Simulation summary

crystal  symmetry  case  functional  result
titanium monosilicide (TiSi)  Cmmm  +1.5% uniaxial strain along [001], other dimensions held  DFT (PBE)  mean nearest-neighbour distance 2.653 Å; shortest Si nearest-neighbour distance 2.653 Å; d_max from Si to its first coordination shell 2.859 Å
NaCl-type barium sulfide  -  +2% uniaxial strain along [001], other dimensions held  DFT (PBEsol)  mean nearest-neighbour distance 3.171 Å; shortest S nearest-neighbour distance 3.171 Å; d_max from S to its first coordination shell 3.235 Å